formula & space group & functional & result \\
\hline
C$_{12}$H$_{17}$NOZn & P$\bar{1}$ & r2SCAN+rVV10 & average Bader volume per N atom 12.5 Å3; average Bader volume per H atom 6.8 Å3; average Bader volume per Zn atom 13.5 Å3; average Bader volume per C atom 9.9 Å3; average Bader volume per O atom 14.7 Å3 \\
Sr5Bi2O2 & P4/mmm & r2SCAN shifted to the HSE06 gap+SOC & theoretical absorption edge offset above E$_{g}$ 0.18 eV; lowest photon energy with direct absorption coefficient α$_{dir}$ ≥ 10 μm⁻¹ 1.83 eV; direct-transition absorption coefficient α(589 nm) 13 per μm; limiting efficiency of a 0.5-micrometre-thick solar cell based on the direct absorption spectrum 19.5 % \\
VFe2Pd9 & P4/mmm & r²SCAN & bulk modulus B$_{0}$ 187 GPa \\
As1 Ca2 Cl3 Eu1 & P4/mmm & r2SCAN+rVV10 & electronic DOS at the Fermi energy 0.019 per eV per atom \\
Ca4 Se5 Y1 & I4/m & r2SCAN+rVV10 & unscreened free-electron (Drude) plasma energy 2.96 eV; minimum principal-axis bare plasma energy ħω_p,min 2.82 eV; lowest plasmon energy 1.37 eV; optical transparency window width ΔE above the plasmon 2.06 eV; solar absorptance at zero transmittance 73 %; light transmittance τ$_{v}$ of a 10 nm layer 94 % \\
K3 O6 Ra2 U1 & C2/m & r2SCAN+U & electron effective mass m* 1.60 m_0 \\
Ga3 Mg1 & I4/mmm & r²SCAN & Ga 4s orbital occupancy per atom 1.3; normalized first moment of the occupied Ga 4s projected density of states about E$_{F}$ -5.62 eV; Ga 4p orbital occupancy per atom 2.2; normalized first moment of the occupied Ga 4p projected density of states about E$_{F}$ -3.92 eV \\
La2Co4GeSi3 & P4mm & r²SCAN & ΔE$_{f}$ -0.62 eV/atom \\
C$_{11}$H$_{16}$NO$_{5}$P & P2$_{1}$ & r2SCAN+rVV10 & energy above the convex hull 134 meV atom⁻¹; cohesion energy 4.75 eV/atom; density ρ 1.46 g/cc \\
Nd1 Ni2 Sb2 & P4/nmm & r²SCAN & imaginary dielectric function ε$_{2}$ (interband only) at 3 eV 11; imaginary dielectric function ε$_{2}$ (interband only) at 5 eV 8.5 \\
C15H8FNO2 & P-1 & r²SCAN & r²SCAN energy gap without spin-orbit interaction 2.58 eV \\
Ba2 In1 Si3 Zn4 & P$\bar{4}$m2 & r²SCAN & electronic DOS at the Fermi energy 0.21 per eV per atom \\
PdRe2O8 & P-3 & r2SCAN+rVV10 & m$_{n}$* parallel to the (001) plane 7.3 m_0; electron effective mass along c 19 m_0 \\
Cr1 O8 Re2 & C2/m & r2SCAN+U+rVV10 & electron effective mass at 4° from the normal to the bc plane 0.59 m_0; electron effective mass along b 1.2 m_0; electron effective mass along a direction 4° from [001] 3.2 m_0 \\
Ga1 In2 Na3 O6 & C2/m & HSE & theoretical E$_{g}$ 3.90 eV \\
Ir1 Ni1 Sb1 & P4/nmm & r²SCAN & Sb 5p orbital occupancy per atom 3.4; normalized first moment of the occupied Sb 5p projected density of states about E$_{F}$ -5.40 eV \\
CuCdSnO4 & Imma & r²SCAN & spacing between the uppermost valence band and the next one of like spin 0.00 eV \\
CmIr$_{2}$P$_{2}$ & P4/nmm & r²SCAN & size of the spin moment μ$_{S}$ per curium atom with spin-orbit interaction included 6.63 μB \\
In1 Pt2 Sc2 & P4/mbm & r²SCAN & stiffness matrix element C$_{11}$ 188 GPa; stiffness matrix element C$_{12}$ 106 GPa; stiffness matrix element C$_{13}$ 99.3 GPa; stiffness matrix element C$_{33}$ 155 GPa; stiffness matrix element C$_{44}$ 48.2 GPa; stiffness matrix element C$_{66}$ 50.8 GPa \\
Cu1 Pt2 Ti2 & P4/mbm & r²SCAN & wavelength of the reflectance dip 400 nm; reflectance at the local minimum of the reflection spectrum 44 % \\
Ca1 Cl6 In2 Mg1 & R$\bar{3}$ & r2SCAN+rVV10 & mean Bader charge on calcium atoms 1.59 e; mean Bader charge on magnesium atoms 1.75 e; mean Bader charge on indium atoms 0.82 e; mean Bader charge on chlorine atoms -0.83 e \\
Lu1 S3 Sm1 & Cmcm & r²SCAN & ΔE(VB1–VB2) 0.28 eV \\
As1 Ba2 I1 & R$\bar{3}$m & HSE & theoretical minimum direct band gap 1.81 eV; theoretical band gap including spin-orbit coupling 1.76 eV; theoretical smallest same-k valence-to-conduction gap with SOC 1.76 eV \\
Y2IrO6 & P42/mnm & r²SCAN & electron effective mass m* 2.70 m_0 \\